Simulation summary

We ran revPBE on alpha-NiS [P63/mmc] (on the lattice of NiAs) and found that its net magnetic moment is 0.0 μB/atom.
We ran r²SCAN on gallium aluminum nitride (Ga₅AlN₆) [R3] and found that its volume is 11 Å³/atom.
We ran GGA-PBEsol on ZrSi₃C₂Ge₂ [R3m] (at 4 gigapascals) and found that its density of states within about 0.2 eV of the Fermi level is 0.371 states/eV per atom.
When CoCu₂Al₃ intermetallic [P4/mmm] is calculated with GGA-PBEsol, the density of states within about 0.2 eV of the Fermi level is 0.368 states/eV per atom, the spin polarisation near the Fermi level is -14.40 %, the largest spin moment on one atom is 0.365 μB, the Drude plasma energy (mean over directions) is 5.673 eV, the Drude plasma energy (in the basal plane) is 5.843 eV and the Drude plasma energy (along c) is 5.316 eV.
When potassium yttrium palladium oxide (KYPdO₃) [Imm2] is calculated with MACE-MPA-0 (machine-learned potential), the volume is 15 Å³/atom.
We ran GGA-PBE on AuAgSn₂ intermetallic [P3m1] and found that its volume is 24 Å³/atom.
When HfTiO₄ (hafnium titanate) [P4̄m2] (lattice parameters set to HfZrO₄ values) is calculated with GGA-PBE (remark: without LO-TO splitting), the highest zone-center phonon frequency is 610 cm-1.
We ran GGA-PBE on GeHf3O8 [Cmmm] and found that its volume is 12 Å³/atom.
We ran r²SCAN on PtSiCSn [P3m1] (lattice parameters set to GeSiCSn values) and found that its density of states within about 0.2 eV of the Fermi level is 0.298 states/eV per atom.
When Sn2GeSiO8 [C2/m] is calculated with PET-MAD-S 1.6 (machine-learned potential) (remark: without LO-TO splitting), the highest zone-center phonon frequency is 828 cm-1.
We ran GGA-PBEsol on AlBiFe2O6 [R3] (+1.5% uniaxial strain along [0001]) and found that its calculated smallest direct gap is 0.496 eV.
When CdZnGe₂O₆ [R3] is calculated with GGA-PBE, the formation energy is -1.4 eV/atom.
When lithium copper bromide (LiCuBr₂) [P4̄m2] (biaxial ε∥ = -0.75%, (001) plane) is calculated with PBE+D3(BJ), the calculated band gap is 1.9 eV.
We ran GGA-PBE on SnZnSeTe [P3m1] and found that its calculated smallest direct gap is 0.948 eV.
When Y2Sc2InN5 [R3m] (-4.5% biaxial strain in the (11-20) plane) is calculated with AM05, the mean electron effective mass is 0.30 m_e.
We ran PET-OMAD-S (machine-learned potential) on indium gallium nitride (InGaN₂) [P3m1] (biaxial ε∥ = +0.75%, (0001) plane) and found that its volume is 14 Å³/atom.